DFT results

BaSc2As2 (I4/mmm), (101) surface, 8.3 Å film by PBEsol -> E_vac − EF 3.27 eV
Hf2S (P63/mmc), Mn substituting for Hf, 1 in 16 by r2SCAN -> average DOS within approximately ±0.4 eV of the Fermi level 0.327 states/eV per atom, spin polarisation near the Fermi level 2.90 %, total spin magnetic moment of the cell 4.481 μB, highest spin moment of any atom 4.152 μB
F1 Se2 Sr1 Y1 (P4/nmm), (100)-oriented surface, 8.1 Å thin film by PBEsol -> calculated bandgap 0.89 eV
Al3 Co2 Pd1 Zr3 (P-62m), (10-10)-oriented surface, 18.0 Å thin film by HSE06 -> E_vac − EF 3.80 eV
Mo2C (molybdenum hemicarbide) (P-31m), (10-10)-oriented surface, 4.5 Å thin film by HSE06 -> calculated bandgap 0.00 eV [expt.: bulk Mo2C (hexagonal, L'3 type, P63/mmc): band gap 0 eV (a metal, no gap)]
Al1 Ni1 Sc1 (P31m) by PBEsol -> average DOS within approximately ±0.4 eV of the Fermi level 0.711 states/eV per atom
Ni1 Ru1 Sc2 (P4/mmm), (110)-oriented surface, 6.7 Å thin film by LDA -> E_vac − EF 3.81 eV
SrCaCuGe2Si (Fmmm), neutral Sr vacancy, 24-atom cell by HSE06 -> average DOS within approximately ±0.4 eV of the Fermi level 0.248 states/eV per atom
V7Si (I4/mmm) by HSE06 -> calculated bandgap 0.00 eV
Ba2 O6 Pd1 Y1 (Fm-3m) by vdW-DF-cx (remark: doubtful: the average over energy may be far from the value at the Fermi level itself, and can even change the other way) -> average DOS within approximately ±0.4 eV of the Fermi level 0.794 states/eV per atom
pyrochlore lutetium digermanate, aluminum atom occupying a germanium lattice site, 1 of 8 replaced by r2SCAN -> unit cell dimension a 9.810 Å, average nearest-neighbor distance at the 6-coordinate dopant site 1.908 Å, volumetric strain based on volume per atom -0.142 %
SrIr2Si2 (I4/mmm) by PBEsol -> calculated bandgap 0.00 eV
Ag8 Cu1 (R-3) by HSE06 -> average DOS within approximately ±0.2 eV of the Fermi level 0.242 states/eV per atom
Ag1 Pt4 Zn5 (P4/mmm) by PET-OMAD-S (machine-learned potential) -> volume 14.2 Å³/atom
As1 Fe2 Nb1 P1 Zr1 (Pmn2_1) by HSE06 (remark: doubtful: it includes the strain energy of another functional's geometry) -> formation energy referenced to the Pmn21 phases of ZrNbFe2P2 and ZrNbFe2As2 11.23 meV atom⁻¹
C3 Nb1 Si2 (Imm2), (100)-oriented surface, 9.4 Å thin film by vdW-DF-cx -> calculated bandgap 0.00 eV